Computed values

At the rSCAN level, KNa3Ag8S6 (space group Cm) (remark: doubtful: it includes the strain energy of another functional's geometry) shows an E_form of -0.53 eV atom⁻¹.
According to DFT (PBE), BiCuSeO (space group P4/nmm) has an E_form of -0.66 eV atom⁻¹.
At the MACE-MPA-0 (machine-learned potential) level, NaAlGe (space group P4/nmm) shows an E_form of -0.21 eV atom⁻¹.
At the PET-OMat-S (machine-learned potential) level, RbKSr6 (space group P-6m2) shows an E_form of 0.11 eV atom⁻¹.
According to MS2, Ga3PAsSb (space group P3m1) (remark: doubtful: it includes the strain energy of another functional's geometry) has an E_form of -0.24 eV atom⁻¹.
According to r²SCAN+D3(BJ), Te6O11Br2 (space group Cmcm) has an E_form of -1.05 eV atom⁻¹.
According to SevenNet-l3i5 (machine-learned potential), SnGeSi4 (space group Imm2) has an E_form of 0.11 eV atom⁻¹.
According to SevenNet-0 (machine-learned potential), ZrTiSi4 (space group F222) has an E_form of -0.58 eV atom⁻¹.
According to SCAN, a sheet of W3Se5S has an E_form of -0.56 eV atom⁻¹.
At the DFT (PBEsol) level, YInH6O6 (space group P-6) shows an E_form of -1.62 eV atom⁻¹.
According to DFT-LDA, TaNbAs2 (space group Imm2) (remark: doubtful: it includes the strain energy of another functional's geometry) has an E_form of -0.69 eV atom⁻¹.
According to r2SCAN meta-GGA, TaNbRu2 (space group P4/mmm) has an E_form of -0.33 eV atom⁻¹.
At the SevenNet-0 (machine-learned potential) level, MgZn2O3 (space group Imm2) shows an E_form of -1.86 eV atom⁻¹.
According to r2SCAN meta-GGA, Na3AgIn2 (space group Fd-3m) has an E_form of -0.19 eV atom⁻¹.
According to SevenNet-l3i5 (machine-learned potential), ScInN2 (space group C2/m) has an E_form of -0.81 eV atom⁻¹.
According to DFT (PBEsol), Sb2NbAsO10 (space group Amm2) (remark: doubtful: it includes the strain energy of another functional's geometry) has an E_form of -1.46 eV atom⁻¹.